Calculated properties

Compound	Space group	Case	Method	Hole mass (harmonic mean over directions) [m_e]
Au8O3S	P-42m	(001) in-plane biaxial strain of +1.6%, no out-of-plane cell relaxation	LDA	0.710
ordered SnS0.25Se0.75	Pm	-	rev-vdW-DF2	0.305